Computed values

Calculations on Na3Ag5Br8 [R-3m] with r2SCAN yield a r2SCAN-calculated gap in the absence of spin-orbit effects of 1.77 eV.
Calculations on Pd2PoO4 [I4_1/a] with r2SCAN yield a r2SCAN-calculated gap in the absence of spin-orbit effects of 0.28 eV.
With r2SCAN, we obtain for CsRb2SiF7 [P4/mbm] a r2SCAN-calculated gap in the absence of spin-orbit effects of 6.63 eV.
With r2SCAN, we obtain for Fr3Li2F5 [Fmm2] a r2SCAN-calculated gap in the absence of spin-orbit effects of 5.76 eV.
With r2SCAN, we obtain for Cs2Pa3NpO12 [R-3m] a r2SCAN-calculated gap in the absence of spin-orbit effects of 1.08 eV.
With r2SCAN, we obtain for CsLa2AgSe4 [Cmcm] a r2SCAN-calculated gap in the absence of spin-orbit effects of 1.70 eV.
With r2SCAN, we obtain for KTaCl2F4 [P4_2/mcm] a r2SCAN-calculated gap in the absence of spin-orbit effects of 4.73 eV.
Calculations on CaPtH6 [R-3m] with r2SCAN yield a r2SCAN-calculated gap in the absence of spin-orbit effects of 2.64 eV.
Calculations on C7H10N6O8 [C2/c] with r2SCAN yield a r2SCAN-calculated gap in the absence of spin-orbit effects of 3.68 eV.
Calculations on SbPO4 [Cmcm] with r2SCAN yield a r2SCAN-calculated gap in the absence of spin-orbit effects of 4.23 eV.
Calculations on W2MoTe2Se2S2 [P3m1] with r2SCAN yield a r2SCAN-calculated gap in the absence of spin-orbit effects of 0.05 eV.
Calculations on BaPb3Te4 [Cmmm] with r2SCAN yield a r2SCAN-calculated gap in the absence of spin-orbit effects of 1.35 eV.
With r2SCAN, we obtain for ordered Sr0.5Ca0.5As [P-62m] a r2SCAN-calculated gap in the absence of spin-orbit effects of 0.35 eV.
Calculations on CaMgPBr [R-3m] with r2SCAN yield a r2SCAN-calculated gap in the absence of spin-orbit effects of 2.43 eV.
With r2SCAN, we obtain for C14H10Hg2S2 [P-1] a r2SCAN-calculated gap in the absence of spin-orbit effects of 1.83 eV.
Calculations on Ba3TeO6 [Fm-3m] with r2SCAN yield a r2SCAN-calculated gap in the absence of spin-orbit effects of 4.43 eV.
With r2SCAN, we obtain for C14H12S6 [C2/c] a r2SCAN-calculated gap in the absence of spin-orbit effects of 2.17 eV.
Calculations on RbSrZnCl5 [C2/c] with r2SCAN yield a r2SCAN-calculated gap in the absence of spin-orbit effects of 5.37 eV.
With r2SCAN, we obtain for Zr3SnO8 [I-42m] a r2SCAN-calculated gap in the absence of spin-orbit effects of 4.46 eV.
Experimentally, BN (F-43m) has a band gap of 6.0 eV (cubic, uncertainty 0.5 eV, X-ray emission spectra). With r2SCAN, we obtain for BN [F-43m] a r2SCAN-calculated gap in the absence of spin-orbit effects of 5.00 eV.
Calculations on ScGa2Br5 [C2/c] with r2SCAN yield a r2SCAN-calculated gap in the absence of spin-orbit effects of 2.29 eV.
Calculations on Rb2Zn2TeO6 [C2/m] with r2SCAN yield a r2SCAN-calculated gap in the absence of spin-orbit effects of 2.76 eV.
With r2SCAN, we obtain for Cs7O2Br3 [I4/mmm] a r2SCAN-calculated gap in the absence of spin-orbit effects of 1.07 eV.
With r2SCAN, we obtain for C18H15N3O [P2_1] a r2SCAN-calculated gap in the absence of spin-orbit effects of 3.12 eV.